First-principles data

At the RPBE level, In replacing Si in TaSiC2 (space group P63mc) (1 in 8) shows a density of states within about 0.4 eV of the Fermi level of 0.301 states/eV per atom.
According to DFT-PBEsol, Ru substituting for Pt in hcp Pt (space group P63/mmc) (1 in 36) (remark: doubtful) has a density of states within about 0.4 eV of the Fermi level of 1.575 states/eV per atom.
At the SCAN level, C15 Mo2Zr (space group Fd-3m) shows a density of states within about 0.4 eV of the Fermi level of 0.593 states/eV per atom.
At the LAK level, Co2FeSi (space group Fm-3m) (remark: doubtful) shows a density of states within about 0.4 eV of the Fermi level of 0.158 states/eV per atom and a spin polarisation near the Fermi level of 78.77 %.
At the DFT-r2SCAN level, Mg replacing Si (site 1 of 5) in CSi9 (space group I-4m2) (1 in 45) (remark: doubtful: the average over energy may be far from the value at the Fermi level itself, and can even change the other way) shows a density of states within about 0.4 eV of the Fermi level of 0.064 states/eV per atom.
At the vdW-DF-C09 level, a neutral W-on-Te antisite (site 6 of 8) in MoWTe4 (space group Pm) (24-atom cell) shows a density of states within about 0.4 eV of the Fermi level of 0.366 states/eV per atom.
At the DFT-PBEsol level, a neutral Mn vacancy in ZnMn (space group Pm-3m) (32-atom cell) shows a density of states within about 0.4 eV of the Fermi level of 0.618 states/eV per atom, a spin polarisation near the Fermi level of -40.35 %, a net spin moment of the cell of 42.06 μB and a largest spin moment on one atom of 2.923 μB.
According to DFT-r2SCAN, a neutral Hf vacancy in InZrHf6N8 (space group I4/mmm) (32-atom cell) has a density of states within about 0.4 eV of the Fermi level of 0.236 states/eV per atom.
At the DFT-r2SCAN level, Sb replacing Si in NbYBe2SiGe (space group P3m1) (25% Sb) shows a density of states within about 0.4 eV of the Fermi level of 0.265 states/eV per atom.
At the DFT-PBE level, a neutral Ti vacancy in H-phase AlTi2N (32-atom cell) shows a density of states within about 0.4 eV of the Fermi level of 0.446 states/eV per atom.
At the DFT-PBE level, Ti3Zr2HfN6 (space group P3m1) shows a density of states within about 0.4 eV of the Fermi level of 0.383 states/eV per atom.
According to DFT-r2SCAN, NbTiSr2O6 (space group P4/mmm) has a density of states within about 0.4 eV of the Fermi level of 0.212 states/eV per atom.